Q: What does AM05 give for Y10CuAu [I4/mmm]?
A: The density of states N(E) averaged over approximately EF ± 0.4 eV is 1.490 states/eV per atom.

Q: What does rMS-RPBEl give for TaVIr6Al4 [I4/mmm, #139] (+1.2% uniaxial strain parallel to [001])?
A: The density of states N(E) averaged over approximately EF ± 0.4 eV is 0.365 states/eV per atom, the ΔE vs. the undeformed cell is 1.517 meV per atom and the uniaxial stress (+ tensile, − compressive) is 3.025 GPa.

Q: What does SOGGA give for SrAgBr6 [P-1, #2]?
A: The density of states N(E) averaged over approximately EF ± 0.4 eV is 0.324 states/eV per atom.

Task: estimate the rVV10 result for Co2InB2 [Cmmm, #65].
Answer: density of states N(E) averaged over approximately EF ± 0.4 eV 0.524 states/eV per atom

Q: What does DFT-PBEsol give for CoRhFeGa [Pmmm, #47]?
A: The density of states N(E) averaged over approximately EF ± 0.4 eV is 0.717 states/eV per atom, the spin polarisation of the electronic states near the Fermi level is -37.46 %, the highest zone-center phonon frequency of the computed cell is 307.3 cm⁻¹, the largest local spin magnetic moment μ_spin is 2.931 Bohr magnetons and the energy relative to the composition-weighted average of Co2FeGa and Rh2FeGa in their P4/mmm forms is 33.08 meV per atom.

Task: estimate the BEEF-vdW result for Mg6Ga3Si2Ge [C2, #5] ((001)-plane biaxial strain: -2.4%, cell clamped out of plane).
Answer: density of states N(E) averaged over approximately EF ± 0.4 eV 0.211 states/eV per atom, ΔE vs. the undeformed cell 11.27 meV per atom and mean biaxial stress (tension positive) -4.015 GPa

Task: estimate the r2SCAN+D3(BJ)+SOC result for Cd3In2GaBi3S3 [Cm] (on the lattice of Cd3In2GaSb3S3).
Answer: density of states N(E) averaged over approximately EF ± 0.4 eV 0.052 states/eV per atom

Q: What does DFT-r2SCAN give for Hf3SnSe6Te2 [P2/m, #10]?
A: The density of states N(E) averaged over approximately EF ± 0.4 eV is 0.149 states/eV per atom.

Q: What does r2SCAN-L give for ScSe [P63/mmc, #194]?
A: The density of states N(E) averaged over approximately EF ± 0.4 eV is 0.715 states/eV per atom.

Task: estimate the HISS result for CoIrPt4 [C2/m, #12].
Answer: density of states N(E) averaged over approximately EF ± 0.4 eV 0.425 states/eV per atom, spin polarisation of the electronic states near the Fermi level 1.41 % and largest local spin magnetic moment μ_spin 2.538 Bohr magnetons

Task: estimate the WC result for Ni5Si [C2/m].
Answer: density of states N(E) averaged over approximately EF ± 0.4 eV 1.303 states/eV per atom and largest local spin magnetic moment μ_spin 0.000 Bohr magnetons

Task: estimate the mBEEF result for Mn4Fe2AlPb [I4/mmm, #139].
Answer: density of states N(E) averaged over approximately EF ± 0.4 eV 0.720 states/eV per atom, spin polarisation of the electronic states near the Fermi level -40.41 % and largest local spin magnetic moment μ_spin 3.573 Bohr magnetons

Q: What does optB88-vdW give for ordered Sn0.4Si0.2Ge0.4 [Imm2, #44]?
A: The density of states N(E) averaged over approximately EF ± 0.4 eV is 0.107 states/eV per atom and the energy relative to the composition-weighted average of Sn2Si3 and Sn2Ge3 in their Imm2 forms is 11.89 meV per atom.

Q: What does DFT-HSE06 give for Ag2ZnGa [Fmmm, #69]?
A: The density of states N(E) averaged over approximately EF ± 0.4 eV is 0.240 states/eV per atom and the highest zone-center phonon frequency of the computed cell is 169.2 cm⁻¹.

Task: estimate the DFT-r2SCAN result for Pt2SnPdSe8 [P-1].
Answer: density of states N(E) averaged over approximately EF ± 0.4 eV 0.178 states/eV per atom

Q: What does DFT-PBEsol give for Ni3Pd [Fmmm, #69]?
A: The density of states N(E) averaged over approximately EF ± 0.4 eV is 1.489 states/eV per atom, the spin polarisation of the electronic states near the Fermi level is -63.77 % and the largest local spin magnetic moment μ_spin is 0.717 Bohr magnetons.